First-principles data

Compound & Space group & Case & Theory & Remark & Result & observed \\
\hline
SrHfS$_3$ & #221 & - & r2SCAN meta-GGA & - & modulus of rigidity 42 GPa; E 108 GPa & - \\
Sr center in 5-nm-thick Ga$_{18}$In$_{18}$N$_{36}$ & - & - & HSE06 configuration-coordinate curves & - & activation energy for electron capture 0.0529 eV & - \\
CsPd2P2 & I4/mmm & - & r²SCAN+rVV10 & - & ΔE$_f$ -0.52 eV per atom & - \\
SnO doped to 10^18.3 cm⁻³ with thallium and grown at 610 °C with the anion chemical potential a fraction 1 of the way from the anion-poor to the anion-rich limit & - & - & HSE (33% exact exchange) defect energies in mass action & in holes, at the solubility limit & log10 of the doping limit in cm⁻³ 19.07 & - \\
I/F-terminated Si(111) (I:F = 2:1, ε = −3%) & - & - & our DFT code (LDA) & counted from the hydrogen-terminated face & surface stress change Δτ -0.936 N/m & - \\
TiN: the TiN(001) surface with 2 Cl and 1 H added, and 1 Ti removed, structure 587a40 & - & - & our DFT code (PBEsol) & - & energy relative to the starting structure -0.26 eV & - \\
CdAl2O(BO3)2 & R32 & - & r²SCAN+rVV10 & - & CBM effective mass 0.57 m_0 & - \\
Sr(OH)I & Pnma & - & r²SCAN+rVV10 & - & ΔE$_f$ -2.07 eV per atom & - \\
Chevrel-phase YMo$_6$S$_8$ & - & - & r2SCAN meta-GGA & - & ρ 5.60 g/cm^3; energy above the convex hull of competing phases -29 meV per atom; cohesive energy of the solid 5.17 eV per atom; DOS(E$_F$) 0.37 per eV per atom & - \\
SrAlB$_3$O$_7$ & #67 & - & r2SCAN meta-GGA & - & theoretical VBM–CBM gap 6.20 eV & - \\
ZnCr$_2$O$_7$ & #5 & - & r²SCAN+U & - & ρ 3.43 g/cm^3 & - \\
SmScO3 & R-3c & - & r2SCAN meta-GGA & 4f moments left out & magnetic moment 0.00 μ_B/atom & - \\
Co4Zn5Ge3 & P4mm & - & DFT (PBEsol) & - & ρ 8.02 g/cm^3; DOS(E$_F$) 0.39 per eV per atom & - \\
Cs$_2$SnI$_2$Cl$_2$ & #42 & - & HSE06 hybrid DFT & - & theoretical VBM–CBM gap 2.12 eV & Cs2SnI2Cl2 (I4/mmm): optical gap = 2.62 eV (powder, diffuse reflectance) \\
crystal of ZnTe with lithium doping of 10^20.2 per cm³, thermally annealed at 500 °C following 825 °C growth at anion share 1 under hydrogen at 10^−1 bar & - & - & VASP (PBEsol with hybrid band edges) & - & base-10 logarithm of the hole concentration per cm³ 18.53; log10 of the solid solubility limit in atoms/cm³ 20.74; supersaturation Δμ -0.0735 eV & - \\
(0001) ilmenite-type ZnSnO$_3$ surface & #148 & - & HSE06, with the vacuum from r²SCAN+rVV10 & - & ionization energy (HSE06) 7.85 eV; HSE06 electron affinity of the most stable surface 4.45 eV & - \\
Os(0001) at −1% strain, 25 °C, 10 Pa & - & - & VASP (RPBE) & counted from water less hydrogen & ΔE(O*) 0.13 eV & - \\
NV⁻ in diamond at (+2, +0.6, 0)% strain & - & - & PBE spin-spin tensor & - & zero-field splitting parameter D 2803 MHz & - \\
(221) La$_3$Mg surface & #221 & - & DFT (PBE) & - & work function φ 2.95 eV & - \\
knock-on displacement of Hg in GaP at a strain of +1% & - & - & VASP (LDA) & - & incident-electron energy threshold for knock-on damage 574 keV; FP formation energy 4.98 eV; activation energy E$_a$ for return to the lattice site 0.0536 eV; relaxation volume Ω$_{rel}$ of the pair -2.14 Å³ & - \\
Mg2Pt & I4/mcm & interstitial H & r2SCAN meta-GGA & - & E$_b$ of one added H atom -0.13 eV; change in cell volume induced by one extra hydrogen atom -0.4 Å³; Δμ$_{tot}$ of the cell upon incorporation of a single H atom 0.00 Bohr magnetons & - \\
RbTa(AsO$_4$)$_2$ & #147 & - & r2SCAN meta-GGA & - & ρ 4.47 g/cm^3; energy above the convex hull of competing phases -11 meV per atom; cohesive energy of the solid 5.10 eV per atom & - \\
Ra2ScGaO5 & P-6m2 & - & NEVPT2 & - & Cr³⁺ ⁴T2 band energy 2.10 eV; E(⁴T_1(F)) of Cr³⁺ 3.12 eV & - \\
delafossite YCuO$_2$ & #166 & gap: HSE06, wavelength: 589, thickness: 500 & an independent-particle absorption spectrum (r²SCAN, shifted to HSE06's gap) & - & theoretical offset of the absorption edge above E$_g$ 0.10 eV; index of refraction n for 589 nm light 2.13; birefringence (λ = 589 nm) 0.182 & - \\